Simulation summary

Crystal & Space group & Case & Method & Remark & Result \\
\hline
monoclinic Ba$_2$CI$_2$NP & Cm, no. 8 & - & GGA-PBEsol & - & formation energy per atom -1.16 eV/atom \\
hexagonal CCr$_2$N & P$\bar{6}$m2, no. 187 & 1:1 superlattice & DFT-LDA & - & DOS near E$_F$ (about ±0.4 eV) 0.520 states/eV per atom \\
rhombohedral Ag$_3$Pt$_2$Ti$_3$ & R$\bar{3}$m, no. 166 & 1:1 superlattice & EAM (force field) & - & Voigt–Reuss–Hill shear modulus 36.58 GPa; Hill Young's modulus E$_H$ 100.6 GPa; Voigt-Reuss-Hill Poisson ratio ν$_{VRH}$ 0.374; longitudinal sound velocity v$_l$ (polycrystalline) 4.113 km/s; polycrystalline transverse sound velocity 1.843 km/s; Θ$_D$ (elastic) 243.0 K \\
triclinic Ba$_3$Ca$_4$Si$_2$Sn$_2$Sr & P1, no. 1 & 2:2 superlattice & HSE06 hybrid DFT & - & calculated bandgap energy 0.71 eV \\
NbIrNi4 & F-43m & - & PBEsol+DMFT & - & maximum long-time d-shell magnetic moment in the paramagnetic phase 0.157 μB; largest instantaneous d-shell magnetic moment 1.735 μB; mass enhancement factor 1.526 \\
monoclinic Cl$_2$ILa & P2$_1$/m, no. 11 & - & HSE06 hybrid DFT & - & calculated bandgap energy 4.08 eV \\
monoclinic SSeSn & Pc, no. 7 & 2:2 superlattice & TASK & doubtful & harmonic mean of the directional hole effective masses 0.993 m0 \\
orthorhombic AgAu$_8$CuIn$_2$ & Pmmm, no. 47 & 1:1 superlattice & GGA-PBEsol & - & mean atomic volume 17.2 Å³/atom \\